Computed values

Formula & Symmetry & System & Functional & Remark & Result & measured \\
\hline
brunogeierite (GeFe2O4) & - & (110) biaxial strain, ε = +2.4% & DFT-PBEsol & doubtful & E_strain 8.136 meV atom⁻¹ & - \\
Sn4Ge7Si & P3m1 & +0.75% shear strain between [0001] and [11-20] & DFT-PBEsol & - & E_strain 0.132 meV atom⁻¹; shear stress 0.215 GPa & - \\
Nb2WCN2 & P3m1 & - & DFT-PBE & - & calculated bandgap 0.0 eV & - \\
Si8CGe7 & C2, #5 & - & GFN1-xTB (tight binding) & without LO-TO splitting & top zone-centre optical mode 496 1/cm & - \\
rutile titanium(IV) oxide & P4_2/mnm, #136 & P = 7.5 GPa & DFT-HSE06 & - & calculated bandgap 3.4 eV & TiO2 (rutile, P42/mnm) at ambient pressure: band gap = 3.0 eV (bulk) \\
ordered PbZr0.5Ti0.5O3 & P4/mmm, #123 & P = 9 GPa & DFT (LDA) & - & average volume per atom 12 Å^3/atom & - \\
GeSnBr4 & P4/nmm & - & rVV10 & - & heat of formation -0.8 eV per atom & - \\
AuIn2 & R3m & -0.75% uniaxial strain along [0001] & DFT-PBE & - & average strain perpendicular to the loading direction 0.424 % & - \\